| Compound | Space group | Case | Method | Remark | Mean electron mass [electron masses] |
|---|---|---|---|---|---|
| Hf₂GeSiO₈ | P4̄m2 | - | DFT (PBEsol) | - | 0.58 |
| α-AgGaO2 | R-3m | +1.6% uniaxial strain along [0001] | WC | - | 0.29 |
| PbSnMgTe3 | C2/m | C2 order with 57% unlike pairs | rVV10 | - | 0.24 |
| AgCaTeF | P4/nmm | under uniaxial strain of -0.5% in the [001] direction | r2SCAN meta-GGA | - | 0.26 |
| SnCaTe₂ | P4/mmm | - | DFT (PBEsol) | doubtful: the gap is so narrow that the bands may be inverted | 0.08 |
| CCl₄ | Fdd2 | - | r2SCAN+D3(BJ) | - | 1.89 |
| ZnMn2SnO6 | R3 | spins ferromagnetic | r2SCAN meta-GGA | - | 0.77 |
| Sc₂O₃ | Pbca | - | HSE06 hybrid DFT | - | 2.39 |
| Hf₂AgN₃ | P3̄m1 | with the lattice vectors of NaHf₂N₃ | DFT (PBEsol) | - | 0.59 |
| Ga₅In₃P₅As₃ | Pmm2 | - | r2SCAN meta-GGA | - | 0.08 |
| C₇H₁₃ClN₂O₅ | P2₁/c | shear strain of +2.4% between the [001] and [010] directions | HSE06+D3(BJ) | - | 3.71 |
| Sn₂ZrS₄Se₂ | Cm | under uniaxial strain of +0.8% in the [010] direction | rev-vdW-DF2 | - | 0.48 |
| NiO | R-3m | +0.75% uniaxial strain along [1-100] | r2SCAN meta-GGA | doubtful | 1.06 |
| GeSi4C5 | P3m1 | - | DFT (PBEsol) | - | 0.36 |
| InCdBr₃ | Pnma | with the lattice vectors of MgInBr₃ | r2SCAN+rVV10 | - | 0.55 |
| TlBa₂SbO₆ | R3̄ | - | HSE06 hybrid DFT | - | 0.25 |